Simulation summary

Task: estimate the r²SCAN+rVV10 result for InSbSn₃ (C2/m).
Answer: total magnetic moment per atom 0.00 μ_B/atom

Task: estimate the r²SCAN result for N₄Sc₂W (Fd3̄m).
Answer: total magnetic moment per atom 0.00 μ_B/atom

Task: estimate the r²SCAN+U result for FOV (Pmn2₁).
Answer: total magnetic moment per atom 0.67 μ_B/atom

Task: estimate the r²SCAN result for Ni4Pd13Sn3 (Imma) (remark: the magnetic order is undecided).
Answer: total magnetic moment per atom 0.23 μ_B/atom

Q: What does r²SCAN+U+rVV10 give for CrF₇Mn (C2) (remark: the magnetic order is undecided)?
A: The total magnetic moment per atom is 0.33 μ_B/atom.

Task: estimate the r²SCAN+rVV10 result for CdCoLi₃MnRb₃Se₆ (C2/m).
Answer: total magnetic moment per atom 0.00 μ_B/atom

Q: What does r²SCAN give for C₈Ca₅Fe₂O₂₄ (P1)?
A: The total magnetic moment per atom is 0.00 μ_B/atom.

Q: What does r²SCAN+rVV10 give for In₂O₇W (P1̄)?
A: The total magnetic moment per atom is 0.00 μ_B/atom.